Simulation summary

| Formula | Case | Method | Remark | Result |
|---|---|---|---|---|
| otherwise adsorbate-free GaP(001)-2×4 with cation–anion mixed dimers | reaction AsH2C(CH3)3(g) + Cl* → AsHC(CH3)3* + HCl(g) (exchange with a surface group; the molecule's H atom bonds to the surface group's Cl atom, and the rest of the molecule stays on the surface) at a surface Ga atom, adsorbate on an adjacent P: H, cell area: 2.36 nm² | r2SCAN+rVV10 | - | saddle-point distance R(H···Cl) of the bond formed in the reaction 1.51 angstrom; TS bond length of the scissile As-H bond 1.92 angstrom; TS bond length of the scissile Ga-Cl bond 2.81 angstrom |
| (101) surface of α-cristobalite SiO₂ with 4.9 Q³ silanols per nm² | reaction Ga-O-H* + ZrCl4 → Ga-O-ZrCl3* + HCl (next cycle's ligand exchange; following O-H* + GaMe3 → O-GaMe2* + CH4 and then O-GaMe2* + H2O → O-GaMe(OH)* + CH4 and then O-GaMe(OH)* + H2O → O-Ga(OH)2* + CH4; the grafted Ga is bonded to one O and one OH of the surface), periodic cell with a 1.63 nm² cross section | r2SCAN+rVV10 | the starting surface has a lower form | saddle-point distance R(H···Cl) of the bond formed in the reaction 1.30 angstrom; saddle-point distance R(Zr···O) of the bond formed in the reaction 1.97 angstrom; TS bond length of the scissile O-H bond 1.95 angstrom; TS bond length of the scissile Zr-Cl bond 2.96 angstrom |